We ran r²SCAN on Al3Co6MoTa2 [P4/mmm, no. 123] (remark: doubtful: it includes the strain energy of another functional's geometry) and found that its ΔEf is -0.25 eV/atom.
We ran optPBE-vdW on CoP2O6 [P-31m, no. 162] (remark: not the ground state) and found that its ΔEf is -1.79 eV/atom.
When Ga2Pt3Mg3 [Immm, no. 71] is calculated with r²SCAN, the ΔEf is -0.71 eV/atom.
When TiHfSe2Te2 [Cm, no. 8] is calculated with HSE06+D3(BJ), the ΔEf is -1.14 eV/atom.
When SnPbFe2Mn4 [P-4m2, no. 115] is calculated with PBEsol (remark: not the ground state; doubtful: the cells may be in different spin or electronic states, so their differences needn't come from the stated change), the ΔEf is 0.33 eV/atom.
We ran HSE06+D3(BJ) on Sn3HfTeS7 [Pm, no. 6] (remark: doubtful: it includes the strain energy of another functional's geometry) and found that its ΔEf is -0.80 eV/atom.
When WZr4C4 [I4/m, no. 87] is calculated with vdW-DF-C09, the ΔEf is -0.80 eV/atom.
We ran MACE-MPA-0 (machine-learned potential) on Pd6Cu [C2/m] and found that its ΔEf is -0.03 eV/atom.
We ran PBEsol on Mn2Co3Ge [P63/mmc] and found that its ΔEf is 0.00 eV/atom.
When GaYO3 [Pm-3m, no. 221] is calculated with rSCAN, the ΔEf is -2.72 eV/atom.
When SnInBa2P [P21/m, no. 11] is calculated with SevenNet-0 (machine-learned potential), the ΔEf is -0.81 eV/atom.
When IrCuMgGa [I-4m2] is calculated with PBEsol, the ΔEf is -0.29 eV/atom.
We ran r²SCAN on VO [P63mc] and found that its ΔEf is -1.81 eV/atom. As measured, VO (face-centred cubic, Fm-3m) has a formation enthalpy of -431.8 kJ/mol (298 K).
When SnNiCa [P4/nmm, no. 129] is calculated with PBEsol, the ΔEf is -0.51 eV/atom.
When C2H9N4O4Bi [Cc] is calculated with r2SCAN+rVV10, the ΔEf is -0.64 eV/atom.
We ran r²SCAN on AlGaS2Te [P43] and found that its ΔEf is -0.87 eV/atom.